Calculated properties

Formula; Functional; Remark; Thermochemical threshold E_th(0 K) [eV]
gas-phase dissociative ionization e⁻ + Hf(EtCp)(NMe2) → Hf(EtCp)⁺ + NMe2 + 2 e⁻; r²SCAN-D4//ωB97X-D3(BJ); "not checked against measurements; a ground state's spin is unsure"; 9.49
reaction SOF(g) + e⁻ → SO⁺(g) + F⁻(g) + e⁻; r²SCAN-D4//ωB97X-D3(BJ); not checked against measurements; 10.97
dissociative electron attachment to gas-phase SnCl(NH2)3 yielding Sn(NH2)3⁻ + Cl; PBE0-D3(BJ)//ωB97X-D3(BJ); not checked against measurements; 1.99
dissociative electron attachment to gas-phase CBr2I2 yielding CBr2I⁻ + I; CCSD(T)//ωB97X-D3(BJ); not checked against measurements; -0.80